Task: estimate the GGA-PBEsol result for TiAu4 in I4/m (-2% biaxial strain in the (001) plane).
Answer: energy relative to the unstrained cell 4.282 meV/atom and mean in-plane stress, positive in tension -2.138 GPa

Q: What does TM give for BiNiO3 in R-3c?
A: The density of states within about 0.2 eV of the Fermi level is 0.397 states/eV per atom.

Task: estimate the HSE06+D3(BJ) result for C12H12Br2Cl2CuN2 in P-1.
Answer: net magnetic moment 0.03 μB per atom

Q: What does HSE12s give for BaYRe4P4 in P4/mmm (at 3 GPa)?
A: The theoretical band gap is 0.00 eV.

Task: estimate the r²SCAN result for B19 VPt (+1.2% uniaxial strain along [100]) (remark: doubtful: the average over energy may be far from the value at the Fermi level itself, and can even change the other way).
Answer: density of states within about 0.2 eV of the Fermi level 0.976 states/eV per atom

Q: What does r²SCAN give for KNbO3 in Amm2 (+1.5% shear strain between [001] and [100]) (remark: doubtful: the cells may differ in a second way, such as a distortion that only some of them made, so their differences needn't come from the stated change)?
A: The theoretical band gap is 2.53 eV.

Task: estimate the GGA-PBEsol result for Al4SiC4 in P6_3mc.
Answer: hole mass (harmonic mean over directions) 1.065 m_e

Task: estimate the HSE06+BSE result for RbAlSe2O8 in P-3m1 (at 8 GPa).
Answer: binding energy of the lowest direct exciton 1.482 eV and refractive index at 589 nm with excitons 1.744

Task: estimate the HSE result for NiAgSn6 in R-3.
Answer: volume 24.2 Å³ per atom

Task: estimate the MACE-MPA-0+D3(BJ) (machine-learned potential) result for LaGeTe3 in P-31m.
Answer: shear modulus (Hill average) 11.95 GPa, Young's modulus (Hill average) 31.41 GPa, elastic constant C11 48.48 GPa, elastic constant C12 16.25 GPa, elastic constant C13 19.61 GPa and elastic constant C33 45.00 GPa

Task: estimate the PBEsol+D3 result for InGaS3 in Cmc2_1 (+2.4% biaxial strain in the (010) plane) (remark: doubtful).
Answer: hole mass (harmonic mean over directions) 0.777 m_e

Q: What does GGA-PBEsol give for KO2I in C2/c?
A: The lowest optical phonon at the zone centre (negative if imaginary) is 32.07 cm⁻¹, the reflectance at 589 nm is 14.75 %, the refractive index at 589 nm is 2.204, the extinction coefficient at 589 nm is 0.275, the refractive index at 193 nm is 2.304 and the extinction coefficient at 193 nm is 0.749.